Calculated properties

PBEsol on HSE06 geometries gives Si on La's site next to Zr on La's site in hexagonal La2O3 (space group P-3m1) (charge +1, spin 1/2, about Cs symmetry) (remark: this charge is never the stable one) a summed spin population Σρ(La) of 0.20 electrons, a summed spin population Σρ(O) of 0.34 electrons, a summed spin population Σρ(Si) of 0.01 electrons and a summed spin population Σρ(Zr) of 0.44 electrons.